At the HSE06 hybrid DFT level, F on O's site next to N on O's site in theta-Al2O3 [C2/m] (charge -1, spin 1/2, on the O site with 3 Al at a mean 1.83 Å and the O site with 4 Al at a mean 1.93 Å, about C1 symmetry, nucleus: Al with 4 O at 1.78 to 1.85 Å, 2.6 Å from the atom with the most spin) (remark: this charge is never the stable one; the isotropic part lacks core polarization) shows an aluminum-27 A-tensor principal value closest to zero of 227 MHz, a principal ²⁷Al hyperfine coupling of second-largest magnitude of 227 MHz and an aluminum-27 A-tensor principal value with the largest magnitude of 278 MHz. According to HSE06 hybrid DFT, Re at the Al position in wurtzite aluminum nitride (charge -1, spin 5/2, about C3v symmetry, nucleus: Al with 4 N at 1.85 to 1.90 Å, 3.02 Å from the atom with the most spin, mean of 9 alike) (remark: the isotropic part lacks core polarization) has an aluminum-27 A-tensor principal value closest to zero of 2.28 MHz, a principal ²⁷Al hyperfine coupling of second-largest magnitude of 3.16 MHz and an aluminum-27 A-tensor principal value with the largest magnitude of 3.95 MHz.